First-principles data

the Ti-V-Cu-Sn compound Ti8V2CuSn6 (P-31m) was studied in PBE, where its formation energy per atom equals -0.26 eV/atom.

Within LDA, the Fe-Co-Pd compound Fe3Co2Pd (P4/mmm) (remark: doubtful: it includes the strain energy of another functional's geometry) is found to have a formation energy per atom of 0.08 eV/atom.

Li4V3SbO8 (C2/m) was studied in PBE+U, where its formation energy per atom equals -2.23 eV/atom.

Within LDA, platinum monobismuthide (PtBi) (Pm-3m) (remark: doubtful: it includes the strain energy of another functional's geometry) is found to have a formation energy per atom of 0.01 eV/atom.

In2GaSb2P (Imm2) was studied in WC, where its formation energy per atom equals -0.09 eV/atom.

SrCaZr2O6 (strontium calcium zirconium oxide) (Pmm2) was studied in PW91 (remark: doubtful: it includes the strain energy of another functional's geometry), where its formation energy per atom equals -3.35 eV/atom.

Within AM05, the Ta-Ti-W compound TaTiW2 (P2/m) (remark: doubtful: it includes the strain energy of another functional's geometry) is found to have a formation energy per atom of -0.03 eV/atom.

HfZr2GeO8 (Pmm2) was studied in PBE, where its formation energy per atom equals -2.81 eV/atom.